{"compound": "1T-TiSe2", "system": "2D form, 1 layer", "method": "vdW-DF", "remark": "doubtful: it includes the strain energy of another functional's geometry", "ΔH_f [eV atom⁻¹]": -1.07}